DFT results

Crystal	Symmetry	System	Theory	Remark	Result
AlN (aluminum nitride)	-	cadmium replacing aluminum (Cd_Al), charge 0, spin 1/2, about C3v symmetry, nucleus: N with 4 Al at 1.89 Å, 2.87 Å from the atom with the most spin, mean of 3 alike	DD-PBE0 on HSE06 geometries	-	a_iso(¹⁴N) 2.74 MHz; dipolar hyperfine coupling T of ¹⁴N (A∥ = A_iso + 2T) 2.52 MHz; e²Qq/h (¹⁴N) 0.16 MHz; Voronoi atomic spin population ρ 0.044 electrons
GaN (gallium nitride)	-	strontium replacing gallium (Sr_Ga), charge +1, spin 1, about Cs symmetry, nucleus: N with 3 Ga at 1.96 to 1.99 Å and 1 Sr at 2.34 Å, with the most spin, mean of 2 alike	HSE06 hybrid DFT	-	a_iso(¹⁴N) 15.0 MHz; dipolar hyperfine coupling T of ¹⁴N (A∥ = A_iso + 2T) 18.5 MHz; e²Qq/h (¹⁴N) 3.99 MHz; quadrupolar asymmetry parameter ηQ 0.03; Voronoi atomic spin population ρ 0.788 electrons; PAW-sphere s spin population of the atom 0.021 electrons
BN	F-43m	Fe on B's site, charge -1, spin 2, about D2d symmetry, nucleus: N with 4 B at 1.54 to 1.57 Å, 3.99 Å from the atom with the most spin, mean of 8 alike	HSE06 hybrid DFT	-	a_iso(¹⁴N) 0.83 MHz; dipolar hyperfine coupling T of ¹⁴N (A∥ = A_iso + 2T) 0.16 MHz; e²Qq/h (¹⁴N) -0.52 MHz; quadrupolar asymmetry parameter ηQ 0.03; Voronoi atomic spin population ρ 0.006 electrons; PAW-sphere s spin population of the atom 0.001 electrons
sinoite (disilicon dinitride oxide)	-	nickel replacing silicon (Ni_Si), charge -1, spin 3/2, about C1 symmetry, nucleus: N with 2 Si at 1.68 Å and 1 Ni at 1.88 Å, 1.88 Å from the atom with the most spin, mean of 2 alike	PBEsol on HSE06 geometries	-	a_iso(¹⁴N) 11.6 MHz; dipolar hyperfine coupling T of ¹⁴N (A∥ = A_iso + 2T) 2.03 MHz; e²Qq/h (¹⁴N) -1.46 MHz; Voronoi atomic spin population ρ 0.235 electrons
ferroelectric orthorhombic hafnia	-	nitrogen–aluminum defect pair (N_O–Al_Hf), charge +1, spin 1/2, on the O site with 3 Hf at a mean 2.10 Å, about C1 symmetry, nucleus: N with 1 O at 1.41 Å, 1 Al at 1.93 Å and 1 Hf at 2.34 Å, part of the defect and with the most spin	r²SCAN on HSE06 geometries	the electron may be partly the host's own; in a test radical the isotropic part was over 25% off the all-electron value	a_iso(¹⁴N) 59.5 MHz; dipolar hyperfine coupling T of ¹⁴N (A∥ = A_iso + 2T) 42.6 MHz
MgO	Fm-3m	N on O's site next to Na on Mg's site, charge +3, spin 1/2, about C1 symmetry, nucleus: N with 2 O at 1.36 to 1.37 Å, 3 Mg at 1.96 to 2.35 Å and 1 Na at 2.31 Å, part of the defect and with the most spin	PBEsol on HSE06 geometries	-	a_iso(¹⁴N) 22.4 MHz; dipolar hyperfine coupling T of ¹⁴N (A∥ = A_iso + 2T) 31.0 MHz; e²Qq/h (¹⁴N) 5.08 MHz; Voronoi atomic spin population ρ 0.484 electrons
beta-silicon nitride	-	silicon–boron defect pair (Si_N–B_Si), charge +1, spin 1/2, on the N site with 3 Si at a mean 1.73 Å, about C1 symmetry, nucleus: N with 1 B at 1.55 Å and 2 Si at 1.74 to 1.75 Å, 2.54 Å from the atom with the most spin	HSE06 hybrid DFT	-	a_iso(¹⁴N) 22.0 MHz; dipolar hyperfine coupling T of ¹⁴N (A∥ = A_iso + 2T) 6.32 MHz; e²Qq/h (¹⁴N) -1.99 MHz; quadrupolar asymmetry parameter ηQ 0.47; Voronoi atomic spin population ρ 0.120 electrons; PAW-sphere s spin population of the atom 0.008 electrons
α-aluminum oxide	-	nitrogen–fluorine defect pair (N_O–F_O), charge +1, spin 1/2, about C1 symmetry, nucleus: N with 4 Al at 1.88 to 2.10 Å, part of the defect and with the most spin	HSE06 hybrid DFT	-	a_iso(¹⁴N) 20.1 MHz; dipolar hyperfine coupling T of ¹⁴N (A∥ = A_iso + 2T) 38.4 MHz; e²Qq/h (¹⁴N) 6.00 MHz; quadrupolar asymmetry parameter ηQ 0.11; Voronoi atomic spin population ρ 0.815 electrons; PAW-sphere s spin population of the atom 0.018 electrons
anatase TiO2	I41/amd	Al on Ti's site next to N on O's site, charge +1, spin 1/2, about Cs symmetry, nucleus: N with 1 O at 1.33 Å, 1 Al at 1.88 Å and 1 Ti at 1.95 Å, part of the defect and with the most spin	PBEsol on HSE06 geometries	-	a_iso(¹⁴N) 13.6 MHz; dipolar hyperfine coupling T of ¹⁴N (A∥ = A_iso + 2T) 29.1 MHz; e²Qq/h (¹⁴N) -4.80 MHz; Voronoi atomic spin population ρ 0.560 electrons